Computed values

When Ni at the Σ11 (113)[1-10] STGB in fcc Cu (occupying Cu lattice sites, 1.18 solutes per nm²) is calculated with r2SCAN (remark: the solute's site lies off the boundary plane), the closest Ni-Cu approach is 2.49 Å, the Bader-analysis charge state of the nickel solute (negative = electrons gained) is -0.08 e and the expansion normal to the boundary relative to the clean boundary is -0.01 Å.